Simulation summary

MN15 predicts that a neutral O vacancy (site 1 of 4) in Mg7ZnO8 (P4/mmm) (32-atom cell) has a calculated widest gap near the Fermi level of 4.699 eV and a calculated gap between filled and empty levels of 4.699 eV. DFT-PBEsol predicts that ScTe2 (scandium telluride) (Immm) has a calculated band gap of 0.0 eV. DFT-HSE06 gives a (010) slab of Cu4Al intermetallic (P2_1/m) (8.3 Å film) a calculated band gap of 0.0 eV. HSEsol predicts that a film, in (0001) orientation, of La2Pd6P (lanthanum palladium phosphide) (about 11 Å thick (on the ordered crystal's own axes)) (remark: doubtful: this k-mesh is coarse for a metal) has a work function of 4.3 eV. DFT-PBEsol gives MgZn3S2Se2 (Pmm2) a mean electron mass of 0.15 m_e. rev-vdW-DF2 predicts that a neutral C interstitial in Pd2AuAgSn4 (P-3m1) (32-atom cell, from the pure elements) (remark: doubtful: it includes the strain energy of another functional's geometry) has a defect formation energy of 4.1 eV. DFT-PBEsol predicts that a neutral O vacancy in CeZnPO (R-3m) (32-atom cell) has a density of states within about 0.4 eV of the Fermi level of 1.691 states/eV per atom, a spin polarisation near the Fermi level of 66.34 %, a net spin moment of the cell of 8.358 μB and a largest spin moment on one atom of 0.770 μB. DFT (LDA) gives a (110) slab of MgHfZrAg intermetallic (P4mm) (11.1 Å film) a density of states within about 0.2 eV of the Fermi level of 0.993 states/eV per atom.